{"formula": "Ni4Rh", "sg": "#87", "xc": "DFT-PBEsol", "net spin moment [μB/atom]": 0.70}
{"formula": "(100)-oriented CsFS2Th surface", "sg": "#11", "case": "7.9 Å film", "xc": "SCAN", "EA [eV]": 2.01}